Simulation summary

Calculations on a (10-10) thin film of CsVMo2O8 (about 15 Å thick, with tungsten in place of the outermost molybdenum) with HISS yield a theoretical band gap of 2.01 eV.
With r²SCAN, we obtain for Ti_Y in LaYRu2Zn in Cm, #8 (substitution level 1/6) a lattice constant a of 9.340 Å, a lattice constant b of 5.697 Å, a lattice constant c of 4.303 Å, a mean distance from the doped site to its 15 nearest neighbours of 3.217 Å and a change in volume per atom of -1.544 %.